## Zr2WMoS8 (P3m1), +1.5% uniaxial strain along [1-100]
DFT (LDA) results
remark: doubtful
density of electronic states g(E) within roughly 0.4 eV on either side of the Fermi level: 0.159 states/eV per atom